Simulation summary

We ran GGA-PBEsol on randomly distributed P_Al substitutional defects in NiAl [#221] (6.1 per 100 lattice sites, or 12% of the Al sites) and found that its d_min(P–P) is 3.00 Å, its closest P···Al contact is 2.58 Å, its closest P···Ni contact is 2.20 Å, its d_min(Al–Al) is 2.70 Å, its closest Al···Ni contact is 2.37 Å and its d_min(Ni–Ni) is 2.50 Å.